Crystal & Space group & Theory & Result \\
\hline
CuI & P3m1 & r2SCAN+rVV10 & Cu–I nearest-neighbor distance 2.57 Å \\
AgAu & Pmmn & DFT (r2SCAN) & Ag–Ag nearest-neighbor distance 2.88 Å; Au–Au nearest-neighbor distance 2.88 Å \\
K2NdErTe4 & P2/m & r2SCAN+rVV10 & Er–Te nearest-neighbor distance 3.08 Å; Nd–Te nearest-neighbor distance 3.16 Å; K–Te nearest-neighbor distance 3.45 Å \\
EuNiIO6 & P312 & DFT (r2SCAN) & I–O nearest-neighbor distance 1.89 Å; Ni–O nearest-neighbor distance 2.02 Å; Eu–O nearest-neighbor distance 2.38 Å \\
LiPdBr6 & C2/m & r2SCAN+rVV10 & Pd–Br nearest-neighbor distance 2.47 Å; Br–Br nearest-neighbor distance 2.48 Å; Li–Br nearest-neighbor distance 2.56 Å \\
SrMgPt & P4/nmm & DFT (r2SCAN) & Mg–Pt nearest-neighbor distance 2.73 Å; Sr–Pt nearest-neighbor distance 3.26 Å \\
Hf2Mo3Al4 & Fmmm & DFT (r2SCAN) & Al–Al nearest-neighbor distance 2.58 Å; Mo–Mo nearest-neighbor distance 2.59 Å; Hf–Al nearest-neighbor distance 3.01 Å \\
LaAu2Ge2 & P4/nmm & DFT (r2SCAN) & Au–Ge nearest-neighbor distance 2.51 Å; La–Ge nearest-neighbor distance 3.41 Å \\
Co3PtSe8 & C2/m & r2SCAN+rVV10 & Co–Se nearest-neighbor distance 2.36 Å; Pt–Se nearest-neighbor distance 2.48 Å \\
NbFeAl & Amm2 & DFT (r2SCAN) & Fe–Fe nearest-neighbor distance 2.39 Å; Fe–Al nearest-neighbor distance 2.43 Å; Nb–Al nearest-neighbor distance 2.85 Å; Nb–Fe nearest-neighbor distance 2.87 Å \\
Ba6PtO5 & C2/m & DFT (r2SCAN) & Ba–O nearest-neighbor distance 2.62 Å; Ba–Pt nearest-neighbor distance 3.03 Å \\
Sc2Mg3Ag2 & C2/m & DFT (r2SCAN) & Mg–Ag nearest-neighbor distance 2.68 Å; Sc–Ag nearest-neighbor distance 2.91 Å \\